Calculated properties

[DFT (PBEsol)] EuPb (space group P4/mmm): ρ(300 K) = 35.0 μΩ-cm